Simulation summary

Task: estimate the hybrid DFT (HSE06) result for the (11-20) surface of V2MnCoSb2 (#160) (8.3-Å-thick slab) (remark: doubtful).
Answer: electron affinity 4.0 eV

Task: estimate the PBE0@PBE result for the (1 1 0) surface of zinc blende silicon carbide (9.2 Å layer with hydrogen surface passivation).
Answer: ionization potential 6.0 eV

Task: estimate the vdW-DF-C09 result for an isolated sheet of SiV2MoO10 (#81) (2 monolayers).
Answer: ionization potential 8.3 eV

Task: estimate the DFT-PBE result for SiTiN2 (#166).
Answer: volume 9 Å³/atom

Q: What does DFT-PBE give for the (0 1 0) surface of RuCo5Ni (#8) (6.3-Å-thick slab)?
A: The magnetic moment is 1.4 μB/atom.

Q: What does DFT-PBEsol give for an isolated sheet of WSeTe (remark: doubtful)?
A: The ionization potential is 5.3 eV.

Task: estimate the DFT-PBEsol result for the (0 0 1) surface of rock salt magnesium sulfide (#225) (10.4-Å-thick slab).
Answer: calculated smallest direct gap 3.270 eV

Task: estimate the HSE06@PBE result for N substituting for O (next to 3 Ga) in GaAlO3 (Cm) (5.56% N).
Answer: calculated gap between filled and empty levels 3.158 eV, net spin moment of the cell 1 μB and largest spin moment on one atom 0.296 μB

Q: What does DFT (r2SCAN) give for neutral interstitial Br in Sr3AsBr3 (#221) (calculated in a cell of 28 atoms)?
A: The largest shift of a host atom is 1.605 Å.

Q: What does SevenNet-l3i5 (machine-learned potential) give for the (11-20) surface of MgInAlO4 (#160) (8.2-Å-thick slab)?
A: The surface energy is 1.1 J/m2.

Task: estimate the optB88-vdW result for HfZr2N3 (#12).
Answer: density of states within about 0.4 eV of the Fermi level 0.318 states/eV per atom

Task: estimate the DFT-PBEsol result for a neutral missing Mg atom in MgHgS2 (#160) (28-atom supercell, referenced to the pure elements).
Answer: formation energy 5.4 eV

Task: estimate the DFT-PBE result for the (1 1 0) surface of face-centered cubic palladium (9.7-Å-thick slab).
Answer: density of states within about 0.2 eV of the Fermi level 2.349 states/eV per atom

Task: estimate the DFT-PBE result for the (010) surface of Fe3Co (Cmmm) (8.1 Å film).
Answer: mean distance to the nearest neighbour 2.427 Å, distance between the film's outermost nuclei 6.081 Å and shortest distance between two atoms 2.373 Å

Task: estimate the DFT-PBEsol result for the (010) surface of LiAuAsCl (Pmmn) (14.3 Å film).
Answer: surface energy 0.5 J/m2

Task: estimate the DFT-PBE result for the (1 0 0) surface of MoOS (#65) (6.9-Å-thick slab).
Answer: mean distance to the nearest neighbour 2.030 Å, distance between the film's outermost nuclei 6.528 Å and shortest distance between two atoms 1.850 Å

Q: What does DFT-PBE give for an isolated sheet of Mo4Se4TeS3?
A: The formation energy is -0.6 eV/atom.

Q: What does DFT-PBEsol give for the (0 1 0) surface of InAl3As4 (#8) (6.1-Å-thick slab)?
A: The ionization potential is 5.4 eV.

Task: estimate the PET-MAD-S 1.6 (machine-learned potential) result for Mg3ZnSe4 (#166).
Answer: bulk modulus 69 GPa

Task: estimate the PBE+D3(BJ) result for Nb2W2S3Se5 (#156).
Answer: formation energy -0.8 eV/atom

Task: estimate the HSE06@PBE result for Bi2O2Se (bismuth oxyselenide) (#139).
Answer: calculated smallest direct gap 2.056 eV

Task: estimate the revPBE result for NbTaC2 (#123).
Answer: density of states within about 0.2 eV of the Fermi level 0.335 states/eV per atom and mean Fermi velocity 8.673 10⁵ m/s

Q: What does PET-OMAD-S (machine-learned potential) give for an isolated sheet of SnGeSeTe (#6) (layer count 1) (remark: doubtful: it includes the strain energy of another functional's geometry)?
A: The formation energy is -0.2 eV/atom.

Task: estimate the PET-OMAD-S (machine-learned potential) result for substitutional Pt on the Ru site in Heusler TiRu2Al (1 out of 16).
Answer: substitution energy -1.3 eV

Q: What does hybrid DFT (HSE06) give for CsRb7O4 (#160)?
A: The calculated band gap is 1.6 eV.

Task: estimate the DFT-PBE result for a neutral missing O atom (next to 3 In and 1 Zn) in CdZnIn4O8 (#216) (calculated in a cell of 28 atoms).
Answer: mean outward shift of the defect site's first shell of neighbours 0.094 Å and largest shift of a host atom 0.502 Å

Q: What does vdW-DF-C09 give for a neutral Zn vacancy (site 1 of 3) in MgHgZn3S5 (Cm) (30-atom cell, from the pure elements) (remark: doubtful: it includes the strain energy of another functional's geometry)?
A: The formation energy is 4.0 eV.

Q: What does DFT-PBE give for SnSiO4 (#65) (+1% biaxial strain in the (001) plane, {001} in the parent tetragonal cell)?
A: The calculated widest gap near the Fermi level is 1.784 eV and the calculated gap between filled and empty levels is 1.784 eV.

Task: estimate the DFT-PBE result for the (1 1 1) surface of silicon-I (6.3 Å layer with hydrogen surface passivation).
Answer: electron affinity 3.5 eV

Q: What does DFT (r2SCAN) give for Na5Ag3Se4 (#215)?
A: The electron effective mass is 0.14 m_e.

Q: What does DFT (LDA) give for the (11-20) surface of Zn2SSe (#160) (5.8-Å-thick slab)?
A: The surface energy is 0.6 J/m2.

Task: estimate the DFT-PBEsol result for the (0001) surface of hcp La (P63/mmc) (8.9 Å film).
Answer: work function 3.2 eV
In experiments on La (α, hexagonal, P63/mmc), the work function is 3.5 eV.